Computed values

SrLa₂TaAs₅ (space group P2₁/m) | r²SCAN | ρ 7.03 g cm⁻³ | signed distance to the hull of all other phases (positive above) 40 meV per atom | energy of cohesion 4.79 eV atom⁻¹ | DOS at the Fermi level 0.31 per eV per atom
YCuAl₂ (space group R-3m) | r²SCAN | bulk modulus 95 GPa
CsCl-type ScPt | r²SCAN | shear modulus G 43 GPa | Young's modulus E 118 GPa
Li₄Mg₃O₅ (space group R-3m) | DD-r2SCANH | offset of the lowest direct gap above the band gap computed with DD-r²SCANH 0.00 eV
CsOsCl6 (space group F-43m) | r2SCAN+rVV10 | total magnetic moment per atom 0.00 μ_B/atom
LiSn₂P₂ (space group R-3m) | rev-vdW-DF2 | ρ 4.59 g cm⁻³ | signed distance to the hull of all other phases (positive above) 10 meV per atom | DOS at the Fermi level 0.22 per eV per atom
Ti4FeSi3 (space group I4/mcm) | r²SCAN | total magnetic moment per atom 0.00 μ_B/atom
ordered Cs₀.₅Li₁.₅S (space group C2/m) | HSE06 | calculated smallest direct band-gap energy Eg,dir 4.21 eV